Simulation summary

H + ZrF4 → HF + ZrF3 (abstraction, gas phase) / PBE0-D3(BJ)//ωB97X-D3(BJ) (remark: the same calculation in ωB97M-V missed its lab check on transition metals' reaction enthalpies) / enthalpy change of the reaction at 298 K 86.0 kJ mol⁻¹
amorphous InGaZnO4 of low density (5.24 g/cm³), O atom (bonded to 2 In, 1 Ga and 1 Zn at 1.82 to 2.65 Å), defect-free, quenched sample 6 / r2SCAN (remark: such values missed their lab check; a learned potential made the glass) / ¹⁷O quadrupole coupling C_Q (eQV_zz/h) -4.23 MHz / quadrupole asymmetry parameter η 0.32
O vacancy in amorphous In–Zn–O with a cation ratio In:Zn of 1:1, mean over 5 sites with 2 In + 2 Zn around the O site / HSE06 (remark: a learned potential made the glass; not checked against measurements) / minimum activation energy for a single vacancy jump, charge state +2 0.80 eV
bare (111)-oriented copper surface, ordered monolayer of the thiol C11H22S (R-SH → RS* + ½ H2, R = undec-10-enyl), 4.55 molecules per nm², 1 per cell / rev-vdW-DF2 (remark: this kind of calculation missed its lab check; without the metal adatoms that real thiolates bind; such changes were mostly too negative) / work function shift relative to the uncoated surface -0.78 eV